First-principles data

We ran HSE06 on ZrPtCuSn (F-43m) and found that its density of states within about 0.2 eV of the Fermi level is 0.309 states/eV per atom and its mean Fermi velocity is 7.007 10⁵ m/s.
When Sc2GeS (R-3m) is calculated with vdW-DF3-opt1, the density of states within about 0.2 eV of the Fermi level is 0.308 states/eV per atom and the mean Fermi velocity is 4.457 10⁵ m/s.
We ran r2SCAN on Lu2ZrIn (P4/mmm) (on the lattice of Sc2ZrIn) and found that its density of states within about 0.2 eV of the Fermi level is 0.802 states/eV per atom.
When cubic Sc-Mn-Ni compound ScMnNi4 (F-43m) is calculated with HSE06, the density of states within about 0.2 eV of the Fermi level is 0.382 states/eV per atom, the spin polarisation near the Fermi level is -44.49 % and the largest spin moment on one atom is 4.351 μB.
When AgInTe2 (R3m) is calculated with WC, the density of states within about 0.2 eV of the Fermi level is 0.193 states/eV per atom and the mean Fermi velocity is 3.463 10⁵ m/s.
When cubic Cr-Ir compound CrIr3 (Pm-3m) (under biaxial strain of -1.5% in the (110) plane) is calculated with LDA, the density of states within about 0.2 eV of the Fermi level is 0.733 states/eV per atom, the mean Fermi velocity is 5.456 10⁵ m/s, the spin polarisation near the Fermi level is 33.76 %, the largest spin moment on one atom is 1.296 μB, the energy relative to the unstrained cell is 16.33 meV/atom and the mean in-plane stress, positive in tension is -13.28 GPa.
When tetragonal Cu-Al compound CuAl5 (P4/mmm) is calculated with r2SCAN (remark: doubtful), the density of states within about 0.2 eV of the Fermi level is 0.313 states/eV per atom.
We ran OFR2 on hexagonal barium platinum silicide BaPt3Si2 (P6/mmm) (at the lattice parameters of BaPt3Ge2) (remark: doubtful) and found that its density of states within about 0.2 eV of the Fermi level is 0.596 states/eV per atom.
When hcp Al (+0.8% strain applied along the [0001] axis) is calculated with HISS (remark: doubtful: the k-mesh, or the interpolation on it, may be too coarse), the density of states within about 0.2 eV of the Fermi level is 0.358 states/eV per atom.
When trigonal Ta3TiC2Sn2 (P3m1) is calculated with HSE06, the density of states within about 0.2 eV of the Fermi level is 0.336 states/eV per atom.
When tetragonal GaAlNAs (P-4m2) (at the lattice parameters of GaAlNP) is calculated with PBEsol, the density of states within about 0.2 eV of the Fermi level is 0.154 states/eV per atom.
We ran r2SCAN on RhNiCu (P3m1) and found that its density of states within about 0.2 eV of the Fermi level is 0.718 states/eV per atom, its mean Fermi velocity is 4.449 10⁵ m/s, its spin polarisation near the Fermi level is -42.64 % and its largest spin moment on one atom is 0.850 μB.
When hexagonal Zr-Pt-Ru-Zn compound Zr3Pt2RuZn3 (P-62m) is calculated with r2SCAN+SOC, the density of states within about 0.2 eV of the Fermi level is 0.694 states/eV per atom.
When hexagonal Nb-Ir compound NbIr3 (P6_3/mmc) is calculated with r2SCAN, the density of states within about 0.2 eV of the Fermi level is 0.329 states/eV per atom.
When VNbC2 (P-6m2) (on the lattice of TaNbC2) is calculated with r2SCAN+SOC, the density of states within about 0.2 eV of the Fermi level is 0.638 states/eV per atom and the mean Fermi velocity is 4.071 10⁵ m/s.
We ran rev-vdW-DF2 on monoclinic WSTe (C2/m) and found that its density of states within about 0.2 eV of the Fermi level is 0.334 states/eV per atom.
We ran BEEF-vdW on trigonal barium magnesium copper phosphide BaMgCu2P2 (P-3m1) (under biaxial strain of +0.5% in the (11-20) plane) and found that its density of states within about 0.2 eV of the Fermi level is 0.079 states/eV per atom, its energy relative to the unstrained cell is 0.384 meV/atom and its mean in-plane stress, positive in tension is 0.661 GPa.
When tetragonal V-Ni-Bi compound VNi6Bi (P4/mmm) (under biaxial strain of -1% in the (001) plane) is calculated with LDA (remark: doubtful: the average over energy may be far from the value at the Fermi level itself, and can even change the other way), the density of states within about 0.2 eV of the Fermi level is 0.807 states/eV per atom.
We ran r2SCAN+SOC on rhombohedral Ba-Mg-Ag compound BaMgAg2 (R-3m) and found that its density of states within about 0.2 eV of the Fermi level is 0.518 states/eV per atom and its mean Fermi velocity is 6.264 10⁵ m/s.
When tetragonal Fe-Pt compound FePt3 (I4/mmm) is calculated with OFR2, the density of states within about 0.2 eV of the Fermi level is 0.999 states/eV per atom, the mean Fermi velocity is 2.801 10⁵ m/s, the spin polarisation near the Fermi level is -3.08 % and the largest spin moment on one atom is 3.241 μB. Experiment gives FePt3 (Cu3Au type, Pm-3m) an ordered moment of 3.3 μB (for Fe, 0 K, saturation moment).
We ran optPBE-vdW on TaS2 (R-3m) (-2.4% uniaxial strain along [1-100]) and found that its density of states within about 0.2 eV of the Fermi level is 0.514 states/eV per atom, its mean Fermi velocity is 5.104 10⁵ m/s, its energy relative to the unstrained cell is 5.699 meV/atom and its uniaxial stress, positive in tension is -3.663 GPa.
When trigonal HfZrSe2Te2 (P-3m1) (biaxially strained by +1% in the (0001) plane, cell otherwise fixed) is calculated with r2SCAN+rVV10, the density of states within about 0.2 eV of the Fermi level is 0.192 states/eV per atom.
We ran HSE12s on Rh2Co3Ni (C2/m) (-1% uniaxial strain along [001]) and found that its density of states within about 0.2 eV of the Fermi level is 0.271 states/eV per atom, its spin polarisation near the Fermi level is -1.41 %, its largest spin moment on one atom is 2.556 μB, its energy relative to the unstrained cell is -0.607 meV/atom and its uniaxial stress, positive in tension is 0.644 GPa.
We ran optB88-vdW+U on tetragonal potassium strontium zirconium oxide KSrZr2O6 (P4/mmm) and found that its density of states within about 0.2 eV of the Fermi level is 0.573 states/eV per atom.